We ran HSE06 hybrid DFT on the neutral point defect Sb_Mn in LiMnSb in P4/nmm (24-site supercell, all Δμ = 0 relative to the elemental phases) (remark: doubtful: it includes the strain energy of another functional's geometry) and found that its energy of formation is 2.65 eV.

When the neutral point defect V_Ni in NiAg2Cu5 in Pmmm (32-site supercell, all Δμ = 0 relative to the elemental phases) is calculated with DFT-LDA (remark: doubtful: it includes the strain energy of another functional's geometry), the energy of formation is 1.33 eV.